First-principles data

HSE06 predicts that a neutral ytterbium vacancy defect in YbNi4Au (F-43m) (24-atom simulation cell) (remark: doubtful) has a net spin magnetic moment per cell of 12.15 μB.

vdW-DF2 gives a neutral Se-on-Ga antisite (site 3 of 3) in In5Ga3TeSe7 (Pm) (32-atom cell) a net spin magnetic moment per cell of 1 μB and a maximum atom-resolved spin moment of 0.447 μB.

HSE06 gives gallium substituting for mercury in Cu2HgGeS3Se (Cm) (1 in every 4 substituted) (remark: doubtful) a net spin magnetic moment per cell of 0.250 μB and a maximum atom-resolved spin moment of 0.044 μB.

PBEsol+U gives cadmium substituting for tin in ilmenite-type calcium metastannate (1 in every 6 substituted) a net spin magnetic moment per cell of 2 μB and a maximum atom-resolved spin moment of 0.301 μB.

PBEsol predicts that carbon substituting for phosphorus (4-fold site) in RbKAuP (Amm2) (1 in every 8 substituted) has a net spin magnetic moment per cell of 1 μB and a maximum atom-resolved spin moment of 0.271 μB.

TASK predicts that bismuth substituting for tellurium in KTeOF3 (P21) (1 in every 4 substituted) has a net spin magnetic moment per cell of 1 μB and a maximum atom-resolved spin moment of 0.816 μB.

HISS predicts that yttrium substituting for strontium in antiferrodistortive strontium titanium trioxide (1 in every 8 substituted) (remark: doubtful) has a net spin magnetic moment per cell of 0.500 μB and a maximum atom-resolved spin moment of 0.054 μB.

r2SCAN gives phosphorus substituting for oxygen (6-fold site) in Na4NpO5 (I4/m) (1 in every 20 substituted) a net spin magnetic moment per cell of 5.001 μB and a maximum atom-resolved spin moment of 1.262 μB.

LDA predicts that Cu substituting for Ge in Mg2GeO4 (Fd-3m) (12.5% Cu) has a net spin magnetic moment per cell of 3 μB and a maximum atom-resolved spin moment of 0.980 μB.

PBEsol gives silicon substituting for phosphorus (10-fold site) in Cs3RbCu2P2 (Pm) (1 in every 8 substituted) a net spin magnetic moment per cell of 1 μB and a maximum atom-resolved spin moment of 0.164 μB.

PBEsol gives a neutral potassium vacancy defect in KBe4As3 (P4/mmm) (32-atom simulation cell) (remark: doubtful) a net spin magnetic moment per cell of 0.013 μB and a maximum atom-resolved spin moment of 0.001 μB.

r2SCAN gives aluminum substituting for iron (next to 8 Fe) in Fe9PtNi2 (P4/mmm) (1 in every 18 substituted) (remark: doubtful: the cells may differ in a second way, such as a distortion that only some of them made, so their differences needn't come from the stated change) a net spin magnetic moment per cell of 49.59 μB.

r2SCAN gives palladium substituting for magnesium (site 1 of 2) in β-magnesium molybdate (1 in every 4 substituted) a net spin magnetic moment per cell of 2 μB and a maximum atom-resolved spin moment of 1.344 μB.

r2SCAN gives Nb substituting for V in Ti7V3Si6 (P-62m) (1 in 6) (remark: doubtful) a net spin magnetic moment per cell of 4.229 μB.

HSE06 gives a neutral interstitial oxygen atom in CrAu5 (Cmmm) (24-atom simulation cell) (remark: doubtful: the result may owe much to the strain of another method's geometry) a net spin magnetic moment per cell of 0.944 μB.

r2SCAN+D3(BJ)-ATM predicts that tin substituting for aluminum in SrAlNbO5 (C2/c) (1 in every 4 substituted) has a net spin magnetic moment per cell of 1 μB and a maximum atom-resolved spin moment of 0.105 μB.

r2SCAN predicts that manganese substituting for ruthenium in FeSi-type RuGe (1 in every 16 substituted) (remark: doubtful) has a net spin magnetic moment per cell of 5 μB.

PBEsol gives Ta substituting for Pt in PtS (P42/mmc) (1 in 16) (remark: doubtful) a net spin magnetic moment per cell of 0.199 μB and a maximum atom-resolved spin moment of 0.047 μB.

SCAN gives tin substituting for boron in potassium metaborate (R-3c) (1 in every 12 substituted) a net spin magnetic moment per cell of 1 μB and a maximum atom-resolved spin moment of 0.338 μB.

LDA predicts that gold substituting for cobalt (next to 6 Co and 6 Ru) in Ru2IrCo2 (R3m) (25% Au-doped) (remark: doubtful) has a net spin magnetic moment per cell of 2.541 μB.

PBEsol+SOC predicts that Co substituting for Hf in cubic Hf3N4 (I-43d) (1 in 12) (remark: doubtful) has a net spin magnetic moment per cell of 0.177 μB, a maximum atom-resolved spin moment of 0.076 μB and a largest orbital moment magnitude on any atom of 0.006 μB.

BEEF-vdW predicts that O substituting for N (site 1 of 2) in Al4N3P (Cmc21) (1 in 18) has a net spin magnetic moment per cell of 0.999 μB and a maximum atom-resolved spin moment of 0.069 μB.

r2SCAN predicts that B substituting for Ge (site 2 of 3) in SnGe3Te4 (Pm) (1 in 12) has a net spin magnetic moment per cell of 1 μB and a maximum atom-resolved spin moment of 0.411 μB.

r2SCAN predicts that scandium substituting for zirconium (site 1 of 2) in HfZr4Co5 (P4/mmm) (1 in every 16 substituted) (remark: doubtful) has a net spin magnetic moment per cell of 18.69 μB and a maximum atom-resolved spin moment of 1.469 μB.